First-principles data

[r2SCAN molecular dynamics] H-passivated Si(110) (one H per top-layer Si) after substitution of F for H at 7.2 nm⁻², recoil ejection of F from the surface, 1.25 nm² slab at 0 K, F launched at 7.181 eV along the outward normal from 0.03 Å below the top atom, 1 bond to substrate Si, single run: F rise (t = 6.55 fs) = 0.54 Å, F rise (t = 14.22 fs) = 1.06 Å, F rise (t = 23.14 fs) = 1.55 Å, F rise (t = 33.64 fs) = 2.01 Å, F rise (t = 48.64 fs) = 2.53 Å, F rise (t = 66.64 fs) = 3.03 Å
[r2SCAN molecular dynamics] initially bare cubic TaN(100), then modified (N replaced by 3 F: 1.3 per nm²), recoil ejection of F from the surface, single recoil event of 6.3 eV, outermost F knocked outward at 0° to the surface normal, 1 F-Ta bond to the substrate, 0.77 nm² supercell at 0 K (remark: the fragment may still share charge with the slab where its flight was stopped): F rise (t = 7.01 fs) = 0.54 Å, F rise (t = 15.27 fs) = 1.07 Å, F rise (t = 23.46 fs) = 1.51 Å, F rise (t = 34.96 fs) = 2.04 Å, F rise (t = 47.8 fs) = 2.58 Å
[r2SCAN molecular dynamics] fluorinated bixbyite-type In2O3(111) with a bridging F density of 3.4 nm⁻², recoil ejection of F from the surface, F atom 0.32 Å below the topmost atom, with 3 F-In bonds to the surface, 6.236 eV recoil along the outward surface normal, 1.78 nm² cell, 0 K, single trajectory: F rise (t = 6.89 fs) = 0.54 Å, F rise (t = 14.51 fs) = 1.07 Å, F rise (t = 21.87 fs) = 1.51 Å, F rise (t = 32.48 fs) = 2.04 Å, F rise (t = 45.39 fs) = 2.57 Å, F rise (t = 57.8 fs) = 3.01 Å